Calculated properties

formula  space group  case  theory  remark  calculated band gap [eV]
Li3OsO4 (010)  C2/m, monoclinic  4.3 Å film  HSE06  not the ground state  0.0